We ran MS-B86bl on cubic ScZrRuCo (space group F-43m) (remark: doubtful: a missing or small moment may come from starting with too little spin, or none) and found that its formation energy is -0.50 eV per atom.